Task: estimate the DFT-PBE result for La2CrRhO6 (I4/m).
Answer: formation energy from the elements -2.39 eV/atom

Task: estimate the r2SCAN+rVV10 result for Sr2ThAs2Te (P-3m1).
Answer: formation energy from the elements -1.73 eV/atom